According to r²SCAN, Ti2OsPd2 in I4/mmm has a density of 11.08 g/cm³, a cohesive energy of 5.80 eV/atom and a states at Fermi level of 0.38 per eV per atom.
According to r²SCAN, Y3IrIn5 in P-62m has a density of 7.93 g/cm³, an energy above competing phases of -26 meV/atom, a cohesive energy of 4.20 eV/atom and a states at Fermi level of 0.33 per eV per atom.
According to r²SCAN+U, Sr7LaCu4(CO4)(AsO4)7 in Pm has a density of 4.40 g/cm³.
At the r²SCAN level, Li3AgZn2Ge2O8 in P222 shows a density of 4.77 g/cm³, an energy above competing phases of 41 meV/atom and a cohesive energy of 4.32 eV/atom.
At the r²SCAN level, Ti5Ni16 in P-6m2 (spin-restricted) shows a density of 8.13 g/cm³, a cohesive energy of 5.07 eV/atom and a states at Fermi level of 0.53 per eV per atom.
According to r²SCAN, Na4Li5Mg6GaSb8O32 in I-4 has a density of 4.66 g/cm³, an energy above competing phases of 52 meV/atom and a cohesive energy of 4.49 eV/atom.
At the r²SCAN+U level, MgFeO2 in Amm2 shows a density of 4.05 g/cm³ and an energy above competing phases of 66 meV/atom.
At the HSE level, Cr11V4O24 in R3 shows a density of 5.01 g/cm³ and an energy above competing phases of 37 meV/atom.
At the r²SCAN level, CdGa35N36 in P3m1 shows a density of 6.14 g/cm³, an energy above competing phases of 38 meV/atom, a cohesive energy of 4.39 eV/atom and a states at Fermi level of 0.07 per eV per atom.
According to r²SCAN, Fe3PtB in Pm-3m has a density of 10.41 g/cm³, an energy above competing phases of 325 meV/atom, a cohesive energy of 5.13 eV/atom and a states at Fermi level of 0.68 per eV per atom.
According to r²SCAN+rVV10, Be(NO3)2 in I-42d has a density of 1.19 g/cm³, an energy above competing phases of 15 meV/atom and a cohesive energy of 4.23 eV/atom.
At the r²SCAN level, Rb2Si4O9 in P6_3/m shows a density of 3.77 g/cm³, an energy above competing phases of 7 meV/atom and a cohesive energy of 5.88 eV/atom. When Rb2Si4O9 (amorphous) is measured, the density is 2.862 g/cm³.
At the r²SCAN level, CuPd7O12 in P2/m shows a density of 7.41 g/cm³, an energy above competing phases of 33 meV/atom, a cohesive energy of 3.84 eV/atom and a states at Fermi level of 0.19 per eV per atom.
According to r²SCAN, AgMg2GaSe4 in Pmn2_1 has a density of 4.39 g/cm³, an energy above competing phases of 7 meV/atom and a cohesive energy of 3.41 eV/atom.
According to HSE, Zr2N2Te in P63/mmc has a density of 6.81 g/cm³ and an energy above competing phases of -58 meV/atom.
At the r²SCAN+rVV10 level, beta-aluminum telluride shows a density of 4.35 g/cm³, an energy above competing phases of -19 meV/atom and a cohesive energy of 3.51 eV/atom. When Al2Te3 (hexagonal, P63mc) is measured, the density is 4.5 g/cm³. When Al2Te3 (phase not stated) is measured, the cohesive energy is 3.36 eV per atom (heats of formation).
At the GGA-PBEsol level, Ni2Ge2P in P2_1/m shows a density of 6.82 g/cm³, an energy above competing phases of 54 meV/atom and a states at Fermi level of 0.31 per eV per atom.
At the r²SCAN level, BaSiSe2S in Pnma shows a density of 4.31 g/cm³, an energy above competing phases of 64 meV/atom and a cohesive energy of 4.31 eV/atom.
According to r²SCAN, PdPt3Sc4O14 in R-3m has a density of 7.62 g/cm³, an energy above competing phases of -2 meV/atom and a cohesive energy of 5.63 eV/atom.
At the r²SCAN level, Fe5Al6 in Immm shows a density of 5.02 g/cm³, an energy above competing phases of 48 meV/atom, a cohesive energy of 4.28 eV/atom and a states at Fermi level of 0.40 per eV per atom.
At the GGA-PBEsol level, La2BN3 in C2/m shows a density of 6.42 g/cm³ and an energy above competing phases of 181 meV/atom.
According to r²SCAN+rVV10, NaCl-type barium telluride has a density of 5.10 g/cm³ and a cohesive energy of 4.48 eV/atom. As measured, BaTe (Fm-3m) has a density of 5.13 g/cm³ (298 K) and a cohesive energy of 707 kJ/mol (heats of formation).
According to rev-vdW-DF2, Rb2Y2S3 in R-3m has a density of 3.54 g/cm³, an energy above competing phases of 38 meV/atom and a states at Fermi level of 0.33 per eV per atom.
According to r²SCAN, ordered Sn0.1Si0.9 in P2/c has a density of 2.88 g/cm³, an energy above competing phases of 58 meV/atom and a cohesive energy of 4.47 eV/atom.